DFT results

compound	space group	case	functional	remark	result	lab value
the reaction Ru(EtCp)2* + H* → Ru(EtCp)* + EtCpH* on Ru(0001) precovered with 5.0 H per nm²	-	1.59 nm² cell, EtCpH: 1-ethylcyclopentadiene	rev-vdW-DF2	this method missed its lab check on clean surfaces' barriers; the search may have missed a lower arrangement of the layer; the clean surface's value is doubtful; only an estimate, as no saddle converged; the clean surface's cell may differ in width; it binds differently on the clean surface	ΔΔE_TS (covered − clean, each vs. gas phase) 0.49 eV	-
unpassivated Pt(111) surface	-	reaction MoO2Cl* → MoO2* + Cl* (further dissociation; following MoO2Cl2 → MoO2Cl* + Cl*; the grafted Mo is bonded to three Pt of the surface), 1.07 nm² cell	r²SCAN+rVV10	not checked against measurements; its electronic state is in doubt	activation barrier 0.69 eV; backward reaction barrier 0.15 eV	-
gaseous ReO⁻	-	quintet, anion of: rhenium monoxide	ωB97X-D3(BJ)	-	stockholder (Hirshfeld) charge on Re -0.50 e; stockholder (Hirshfeld) charge on O -0.50 e; Hirshfeld spin population ρ_spin(Re) 3.75; Hirshfeld spin population ρ_spin(O) 0.25	-
Ca-substituted perovskite SrZrO3 (4 Ca on Sr sites per 8 formula units)	-	one quasi-random cell, stress-free, space group Pm, pseudocubic axes a ≤ b ≤ c, single domain at 0 K and fixed strain	LDA	the same calculation in r2SCAN+rVV10 missed its lab check; the perovskite cell's tilts and polarity may come from its cation order; the cell is polar, so this may be a frozen ferroelectric's response	Tr(ε_static)/3 35.3; total (electronic + ionic) dielectric constant along a 44.6; total (electronic + ionic) dielectric constant along b 33.1; static relative permittivity along the c axis 28.1	-
intermediate of the gas-phase oxygen transfer CoCp(CO) + N2O → CoOCp(CO) + N2	-	triplet, with both the old and the new bonds	ωB97X-D3(BJ)	-	ΔS(298 K, 1 bar) relative to separated reactants -148.2 J/(mol K); Hirshfeld fragment charge (first reactant) 0.34 e; total spin population on the atoms of the first reactant 1.09	-
reaction Ta((CH3)3CN)(N(CH3)2)3(NH2)* → Ta((CH3)3CN)(N(CH3)2)3(NH)* + H* on N-terminated ε-TaN(10-11)	-	-	r²SCAN+rVV10//rev-vdW-DF2	the same calculation in rev-vdW-DF2 missed its lab check	activation barrier relative to the adsorbed reactant 0.81 eV	-
TaCl5 adsorbed on bare anatase TiO2(101)	-	coverage 0.86 per nm², intact	r²SCAN+rVV10	-	shortest Cl-Ti bond length between adsorbate and surface 2.62 Å; shortest Ta-O bond length between adsorbate and surface 1.99 Å; maximum change in Ta–Cl bond length upon adsorption 0.209 Å	-
wurtzite-structure Al0.75Sc0.25N with 6.25% cation-site occupancy by zirconium and 2.08% charge-compensating metal-site vacancies	-	(0001) film at -3% biaxial strain, one quasi-random Al32Sc12Zr3N48 cell	GGA-PBEsol	the same calculation in r2SCAN+rVV10 missed its lab check	electromechanical coupling coefficient k_t² 11.4 %	-
α-MoSi2	I4/mmm	P on Mo's site	GGA-PBEsol	not checked against measurements	defect relaxation volume 6.2 Å³; slope of the defect formation energy versus biaxial strain in the (001) plane (tensile positive) -132 meV/%; strain sensitivity of the defect formation energy under [100] uniaxial tensile stress, signed minimum over orientations -80 meV/%; strain derivative of the defect formation energy for uniaxial stress along [100] (tensile strain positive), maximum over defect orientations -18 meV/%	-
dissociation of adsorbed NO into adsorbed N and O on W(110)	-	-	r²SCAN+rVV10//rev-vdW-DF2	not checked against measurements	ΔrE for separately adsorbed species -3.69 eV	-
CH3CCHC(CH2)O* on Al-terminated θ-CuAl2(001)	-	-	optB88-vdW//rev-vdW-DF2	the same calculation in rev-vdW-DF2 missed its lab check	formation energy referenced to gas-phase CH4, H2O and H2 3.36 eV	-
gaseous InH3(OH2)⁺	-	doublet, in loosely held pieces, cation of: aquatrihydridoindium	ωB97X-D3(BJ)	-	stockholder (Hirshfeld) charge on In 0.71 e; Hirshfeld spin population ρ_spin(In) 0.16	-
isolated Zr⁰–Sn⁰ atom pair	-	lowest electronic state found, relative to the separate atoms	scalar-relativistic CCSD(T)	not checked against measurements; less sure, as one determinant describes the pair poorly	interatomic potential energy U(r) at r = 0.45 Å 3927.1 eV; interatomic potential energy U(r) at r = 1.8 Å 9.099 eV	-
rock salt-type Al0.67Sc0.33N:Lu (12.5% of cations)	-	stress-free, one quasi-random Al26Sc16Lu6N48 cell	LDA	not checked against measurements	unit-cell dimension a 4.272 Å	-
gaseous SnCl2(PMe3)	-	name: dichloro(trimethylphosphine)tin	B2GP-PLYP-D3(BJ)//ωB97X-D3(BJ)	not checked against measurements	vertical ionisation energy (VIE) 8.40 eV; IP_ad 7.95 eV; adiabatic electron affinity EA_ad 0.73 eV; vertical detachment energy of the anion 2.02 eV	-
AlB2-type niobium diboride	-	-	r²SCAN	-	length of lattice vector a 3.1021 Å; cell parameter along the c axis 3.3231 Å	a = 3.089, c = 3.3 Å (ε, AlB2 type)